DFT results

1. Si (silicon), substitutional Se neighboring the O interstitial, charge +1, spin 1/2, about Cs symmetry: PBEsol on HSE06 geometries (remark: probably depends on the cell's size) net spin on all the O atoms 0.01 electrons, net spin on all the Se atoms 0.04 electrons, net spin on all the Si atoms 0.96 electrons